beta-Ga2O3 (C2/m, monoclinic), carbon on the oxygen site, threefold O site, two Ga_tet nearest neighbors, charge -1, 1 unpaired spin by r2SCAN -> on-site force constant of C (softest direction) 5.3 eV/Å², on-site force constant of C (intermediate direction) 29.1 eV/Å², on-site force constant of C (stiffest direction) 32.3 eV/Å²